First-principles data

transition-state theory on rev-vdW-DF2//r²SCAN+rVV10 gives the reaction [C7H18NO2Si]* + Ru(tmm)(CO)3 → [C7H18NO2Si]Ru(tmm)(CO)2* + CO (Ru(tmm)(CO)3 = tricarbonyl(trimethylenemethane)ruthenium) at a full inhibitor layer of (3-aminopropyl)triethoxysilane (bound by APTES + H* → SiC7H18NO2* + C2H6O; 1.4 per nm²), less one molecule per cell, on amorphous SiO2 with 4.1 OH per nm² (1.45 nm² cell, gas at 10 Pa) (remark: not checked against measurements; an unconfirmed saddle; one patch of a glass that a learned potential made; the slab has a lower form; with estimated vibrations) a log10 of the surface reaction rate constant relative to the adsorbed state, k in s⁻¹, T = 250 °C of -10.1.